Formula & Symmetry & System & Functional & Remark & Result & lab value \\
\hline
Ge3Te4 & C2/m, no. 12 & (110)-oriented surface, thickness t = 11.4 Å & r2SCAN+SOC & - & near-Fermi-level density of states (DOS, window half-width ≈ 0.2 eV) 0.350 states/eV per atom & - \\
Hf4Fe & I4/m & (100) surface, 7.7 Å film & HISS & doubtful: it includes the strain energy of another functional's geometry & surface energy σ 2.26 J/m² & - \\
BaInAlTe4 & P4/nbm & - & GGA-PBEsol & - & hole eff. mass (directional harmonic avg.) 0.735 m₀; isotropic shear modulus μ (Hill approximation) 12.47 GPa; polycrystalline Young's modulus (Hill) 31.66 GPa; single-crystal elastic constant C11 36.74 GPa; single-crystal elastic constant C12 14.53 GPa & - \\
Mg4Co intermetallic & C2/c, no. 15 & (001)-oriented surface, thickness t = 3.9 Å & HISS & - & near-Fermi-level density of states (DOS, window half-width ≈ 0.2 eV) 0.286 states/eV per atom; spin polarization ratio near the Fermi energy 0.43 %; highest spin moment of any atom 1.886 μB & - \\
β-MoZnO4 & - & - & HSE & - & calculated max. energy gap near EF 3.556 eV; calculated E_gap (HOMO-LUMO) 3.556 eV & band gap = 3.22 eV (wolframite) \\
Hf5CuZn4 intermetallic & P4/mmm, no. 123 & neutral vacancy on the zinc sublattice (site 1 of 2), simulation box of 40 atoms & r²SCAN & - & near-Fermi-level density of states (DOS, window half-width ≈ 0.4 eV) 0.714 states/eV per atom & - \\
Y3Sc2In2N7 & R3m & neutral H interstitial, 42-atom cell, from the pure elements & TM & doubtful: it includes the strain energy of another functional's geometry & defect formation enthalpy ΔHf 1.04 eV & - \\
rubidium copper gold oxide Rb4Cu3AuO8 & Cm, no. 8 & - & MACE-MPA-0 (machine-learned potential) & - & average volume per atom 20.9 Å³/atom & - \\